When the (110) surface of V4CrMn3 [P4/mmm] (10.1 Å film) is calculated with HSE, the N(E) within ~0.2 eV of EF is 0.521 states/eV per atom.

When a (0001)-oriented Co2 Sn3 surface [P63/mmc] (t_film = 12.6 Å) is calculated with HSE, the N(E) within ~0.2 eV of EF is 0.367 states/eV per atom.

We ran GGA-PBEsol on a (10-10)-oriented slab of Ir3 Mg2 Sb1 (film thickness ~8 Å, plane indexed on the ordered lattice, In replacing the outermost Mg atoms) and found that its N(E) within ~0.2 eV of EF is 0.380 states/eV per atom.

We ran GGA-PBEsol on the (11-20) surface of Hf4AuZnC2 [P-6m2] (6.5 Å film) and found that its N(E) within ~0.2 eV of EF is 0.639 states/eV per atom.

When In1 Zn1 Zr2 [P4/mmm] is calculated with r2SCAN+D3(BJ), the N(E) within ~0.2 eV of EF is 0.850 states/eV per atom and the mean carrier speed at the Fermi energy is 2.859 10⁵ m/s.

We ran HSE on Ni3 V1 [P63/mmc] and found that its N(E) within ~0.2 eV of EF is 0.506 states/eV per atom.

When U2Ru2Sn [P4/mbm] is calculated with mBEEF, the N(E) within ~0.2 eV of EF is 1.496 states/eV per atom.

We ran r2SCAN-L on ScHfZn2 [Fm-3m] and found that its N(E) within ~0.2 eV of EF is 0.854 states/eV per atom and its mean carrier speed at the Fermi energy is 2.625 10⁵ m/s.

When a (11-20)-oriented Ag3 Al3 Cu2 surface [P3m1] (t_film = 4.3 Å) is calculated with r²SCAN (remark: doubtful), the N(E) within ~0.2 eV of EF is 0.366 states/eV per atom.

When a (110)-oriented Co1 Ru1 Sc2 surface [P4/mmm] (t_film = 4.4 Å) is calculated with HISS, the N(E) within ~0.2 eV of EF is 0.311 states/eV per atom and the spin polarization near the Fermi level is -13.14 %.

When a (100)-oriented Au3 Pt1 surface [I4/mmm] (t_film = 8.2 Å) is calculated with HSE, the N(E) within ~0.2 eV of EF is 0.224 states/eV per atom.

When Au1 Ca2 Ga1 [Fm-3m] is calculated with LDA, the N(E) within ~0.2 eV of EF is 0.584 states/eV per atom and the mean carrier speed at the Fermi energy is 7.388 10⁵ m/s.